First-principles data

Task: estimate the r2SCAN with spin-orbit coupling result for kesterite Ag<sub>2</sub>ZnSnTe<sub>4</sub>.
Answer: E<sub>inv</sub> (r2SCAN, negative for inverted bands) 0.27 eV

Task: estimate the r2SCAN with spin-orbit coupling result for Sb<sub>2</sub>TeSe<sub>2</sub> (R-3m, #166).
Answer: E<sub>inv</sub> (r2SCAN, negative for inverted bands) 0.42 eV

Q: What does r2SCAN with spin-orbit coupling give for Cs<sub>2</sub>AgAuCl<sub>6</sub> (I4/mmm, #139)?
A: The E<sub>inv</sub> (r2SCAN, negative for inverted bands) is 0.90 eV.

Task: estimate the r2SCAN with spin-orbit coupling result for CaMn<sub>2</sub>N<sub>2</sub> (Immm, #71) (spins: c).
Answer: E<sub>inv</sub> (r2SCAN, negative for inverted bands) 0.57 eV

Q: What does r2SCAN with spin-orbit coupling give for thallium bismuth selenide (R-3m, #166)?
A: The E<sub>inv</sub> (r2SCAN, negative for inverted bands) is -0.19 eV.

Task: estimate the r2SCAN with spin-orbit coupling result for trigonal Bi<sub>2</sub>Ge<sub>2</sub>Te<sub>5</sub>.
Answer: E<sub>inv</sub> (r2SCAN, negative for inverted bands) 0.10 eV

Task: estimate the r2SCAN with spin-orbit coupling result for SrCrSb (P4/nmm, #129) (spins: c).
Answer: E<sub>inv</sub> (r2SCAN, negative for inverted bands) 0.22 eV